DFT results

ε-molybdenum(VI) oxide / r2SCAN+rVV10 / calculated band gap 2.06 eV; vs experiment: MoO3 (α): band gap = 3.0 eV (approximate, reported values vary from 2.7 to 3.2 eV)
PbSiGe18 [Pm, No. 6] / GGA-PBEsol / mean distance from Si to its 4 nearest neighbours 2.410 Å / mean distance from Pb to its 4 nearest neighbours 2.644 Å
half-Heusler niobium iron antimonide / GGA-PBEsol / volume 17.0 Å³/atom
KNa2Cl3(010) slab [Immm, No. 71], 11.8 Å film / GGA-PBEsol / surface energy 0.12 J/m2
HgZrS3 [R-3c] / SCAN / calculated band gap 0.93 eV
TaN, (11-20) film, about 7 Å thick, with Mo for the outermost Ta / HSEsol / calculated band gap 0.00 eV
ruthenium, (0001) film, about 9 Å thick, with Fe for the outermost Ru / GGA-PBE / mean distance to the nearest neighbour 2.576 Å / height between the outermost atoms 6.192 Å / distance from a replaced site to the nearest atom of the rest of the film 2.576 Å
W2CoB2 [Immm], (100) surface, 4.7 Å film / GGA-PBEsol / mean distance to the nearest neighbour 2.046 Å / distance between the film's outermost nuclei 3.092 Å / shortest distance between two atoms 1.809 Å
OsSnS(100) slab [Pmn21, No. 31], 7.6 Å film / GGA-PBE / ionization energy 4.30 eV
GeSi3H, sheet, with F for the outermost H / GGA-PBEsol / ionization energy 6.81 eV
InAl2PAs2(100) slab [Imm2, No. 44], 4.1 Å film / GGA-PBE / calculated band gap 1.89 eV
Zn2TeSe [P-4m2, No. 115] / GGA-PBE / energy of mixing from ZnTe and ZnSe in the F-43m structure 21.65 meV/atom